{"formula": "Zr3Ir2RhAl3", "sg": "P-62m", "case": "(10-10) surface, 6.1 Å film", "xc": "DFT (PBEsol)", "surface energy [J/m2]": 2.25}